Calculated properties

## lanthanum palladium germanide La₂Pd₃Ge₅ (Ibam)
DFT (r2SCAN) results
unscreened Drude plasma energy: 3.25 eV
unscreened plasma energy (minimum over polarisation directions): 2.33 eV
localised surface plasmon Q factor (−ε1/ε2) for 633 nm light: 0.07
percentage of solar radiation absorbed by an opaque slab: 42 %
daylight transmission at 10 nm thickness: 27 %
average interband ε₂ between 800 and 2500 nm: 37

## Y4RuAu (C2/c)
DFT (r2SCAN) results
44 component of the elastic stiffness tensor in Voigt notation: 24.4 GPa
55 component of the elastic stiffness tensor in Voigt notation: 27.0 GPa
66 component of the elastic stiffness tensor in Voigt notation: 21.6 GPa
15 component of the elastic stiffness tensor in Voigt notation: 1.5 GPa
25 component of the elastic stiffness tensor in Voigt notation: -2.0 GPa
35 component of the elastic stiffness tensor in Voigt notation: -10.4 GPa

## LaAmI4 (C2/c)
r²SCAN+rVV10 results
net spin moment: 0.00 Bohr magnetons per atom

## potassium lithium zinc oxide KLiZnO₂ (C2/m)
DFT (r2SCAN) results
electron effective mass: 0.41 m₀